Ir(CH2CHCH2)(a) → Ir(CH2CCH2)(a) + H(a) on the Ir(111) facet by RPBE//rev-vdW-DF2 (remark: this method puts whole depositions too far uphill) => ΔrE for separately adsorbed species 0.82 eV
Al(C2H5)2* → Al(C2H5)* + C2H5* on Al/Sc-terminated Al3Sc(111) by optB88-vdW//rev-vdW-DF2 (remark: this method puts whole depositions too far uphill) => ΔrE for separately adsorbed species 0.07 eV